First-principles data

silver cobaltite [#166], -0.75% uniaxial strain along [0001] | HSE06 | theoretical energy gap 2.72 eV
ordered Mo0.5W0.5SSe [#187] | rev-vdW-DF2 | me* 0.43 m_0
Cr4Al13As4 [#216] | PBE | magnetization M 0.00 μ_B/atom
Mg4PCl5 [P-62m] | PBE | stiffness matrix element C33 82.37 GPa | stiffness matrix element C44 17.49 GPa | isotropic Poisson ratio (VRH) 0.335 | longitudinal acoustic velocity (polycrystalline average) 4.965 km/s | aggregate shear-wave velocity VS 2.475 km/s | Debye characteristic temperature from elastic data 282.4 K